Formula, Symmetry, Case, Functional, Result
rhombohedral Ga₄BN₄As, R3m, external pressure of 1 GPa, r2SCAN+rVV10, mean atomic volume 12.4 A^3/atom
monoclinic Sr₂AuAsO₆, C2/m, "+1.5% biaxial strain parallel to (010), zero out-of-plane strain", mBJ, hole effective mass (harmonic mean over directions) 3.447 m_e